With transition-state theory on HSE06-D3(BJ)//r2SCAN+rVV10, we obtain for tricarbonyl(trimethylenemethane)ruthenium adsorbed on a full inhibitor layer of butanethiol (bound by BuSH + OH* → C4H9S* + H2O; 5.2 per nm²) on amorphous InGaZnO₄ with 6.9 OH/nm² (cell footprint 1.16 nm², gas pressure set to 10 Pa) (remark: not checked against measurements; one patch of a glass that a learned potential made; the slab has a lower form; with estimated vibrations) a log10 θ_eq of the intact molecule at 250 °C, neglecting reactions of -9.4.